Computed values

Q: What does r2SCAN+rVV10 give for Ba$_8$CuN$_2$ (C2/m)?
A: The average atomic basin volume of barium from Bader analysis is 57.9 Å³, the average atomic basin volume of copper from Bader analysis is 44.5 Å³ and the average atomic basin volume of nitrogen from Bader analysis is 25.1 Å³.

Task: estimate the r2SCAN+rVV10 result for Ba$_5$LaTe$_6$ (C2/m).
Answer: occupied Te 5s band center relative to the Fermi level -11.63 eV, tellurium 5p occupation number per atom 5.2 and occupied Te 5p band center relative to the Fermi level -3.33 eV

Q: What does DFT (r2SCAN) give for BiTa(P2O7)2 (P21/c)?
A: The bulk modulus −V(∂P/∂V) is 102 GPa.

Q: What does DFT (r2SCAN) give for Y2Hf3Zn2 (R3m)?
A: The distance between the nearest hafnium and zinc atoms is 2.72 Å, the shortest Hf–Hf bond length is 2.86 Å and the distance between the nearest yttrium and zinc atoms is 2.96 Å.

Task: estimate the DFT (r2SCAN) result for Sc$_{11}$Ir$_4$Al$_9$ (Cmmm).
Answer: Bader partial charge averaged over Sc sites 1.44 e, Bader partial charge averaged over Ir sites -2.66 e and Bader partial charge averaged over Al sites -0.58 e

Q: What does DFT (r2SCAN) give for Na3AgIn2 (Fd-3m)?
A: The reflectivity at 450 nm is 60 %, the reflectivity at 550 nm is 56 %, the reflectivity at 633 nm is 67 % and the reflectivity at 650 nm is 68 %.

Task: estimate the hybrid DFT (HSE06) result for C24H20AlCl4P (I-4).
Answer: computed E$_{gap}$ 4.9 eV

Q: What does r2SCAN+rVV10 shifted to the HSE06 gap give for C$_{15}$H$_9$Cl$_2$NO$_3$ (P$\bar{1}$)?
A: The static index of refraction (electronic only) is 1.96, the electronic dielectric constant is 3.83, the real refractive index (589 nm) is 2.10, the long-wavelength birefringence is 0.721, the birefringence Δn at 589 nm is 0.971 and the photon energy hν at the 1 per micron onset of direct absorption is 2.91 eV.

Q: What does DFT (r2SCAN) give for La$_2$MgCo (C2/m)?
A: The E$_{form}$ is 0.0 eV per atom.

Q: What does DFT (r2SCAN) give for Hf2RhGa3 (Cm)?
A: The Bader partial charge averaged over Hf sites is 1.51 e, the Bader partial charge averaged over Rh sites is -1.48 e and the Bader partial charge averaged over Ga sites is -0.51 e.

Q: What does r2SCAN+rVV10 give for ReTeSCl4 (I-4)?
A: The E$_{form}$ is -0.8 eV per atom.

Task: estimate the r2SCAN+rVV10 result for Sc(NH$_3$)Br$_3$ (P$\bar{1}$).
Answer: n-type DOS effective mass 7.0 m_e, effective conduction band density of states (300 K) 4.7e+20 per cm³, ΔE to next CB 0.00 eV, hole mass 1.5 m_e, density of states effective mass of holes 3.0 m_e and valence band effective density of states N$_v$ at 300 K 1.3e+20 per cm³